1. bare W(110), ZrCl4 adsorbed on a full inhibitor layer of butanethiol (bound by BuSH → C4H9S* + ½ H2; 6.1 per nm²), 1.48 nm² cell: r2SCAN+rVV10 (remark: not checked against measurements) molecular adsorption energy (negative if bound) -0.39 eV
2. a-Al<sub>2</sub>O<sub>3</sub> with 7.2 F/nm², MoCl5 adsorbed on a full inhibitor layer of aniline (bound by aniline → aniline*; 0.9 per nm²), 1.11 nm² cell: rev-vdW-DF2//r2SCAN+rVV10 (remark: not checked against measurements; includes a rearrangement of the surface; one patch of a glass that a learned potential made; the slab has a lower form) molecular adsorption energy (negative if bound) -0.80 eV
3. TiN(100) (clean surface), bis(acetylacetonato)dioxomolybdenum adsorbed on a full inhibitor layer of aniline (bound by aniline → C6H6N* + ½ H2; 4.5 per nm²), 1.78 nm² cell: optB88-vdW//r2SCAN+rVV10 (remark: not checked against measurements; its electronic state is in doubt) molecular adsorption energy (negative if bound) -0.86 eV
4. Mo(110)-(2×1)-O (0.5 ML, threefold hollow sites), MoCl5 adsorbed, 1.12 nm² cell: rev-vdW-DF2//r2SCAN+rVV10 (remark: not checked against measurements; includes a rearrangement of the surface; the adsorbed molecule has a nearly broken bond) molecular adsorption energy (negative if bound) -2.67 eV